PBE+SOC predicts that TiSiC2 (P6_3mc) has a formation enthalpy of -0.14 eV per atom. PBE+rVV10L predicts that InGaAlAs3 (Imm2) (remark: doubtful: it includes the strain energy of another functional's geometry) has a formation enthalpy of -0.30 eV per atom.